r2SCAN+rVV10 gives the reaction SiH2* → SiH* + H* (decomposition of an adsorbed fragment; the group's H moves to a surface Si atom that is two bonds from its site) bridging the two atoms of one dimer (Si and Si) on otherwise clean Si (001)-2×1 surface with +1.5% in-plane lattice strain (surface supercell of 2.44 nm²) (remark: the path was followed in a higher electronic state) a length of the new H-Si bond in the product of 1.49 Å. r2SCAN+rVV10 gives the reaction SiH4(g) + Cl* → H* + SiH3Cl(g) (exchange with a surface group; the two bonds swap partners) at a surface Si atom on strained Si$_{0.5}$Ge$_{0.5}$(001)-(2×1):Cl, lattice-matched in plane to Si (strain −2.0%) (surface supercell of 2.36 nm²) (remark: one random arrangement of the alloy) a length of the new H-Si bond in the product of 1.49 Å.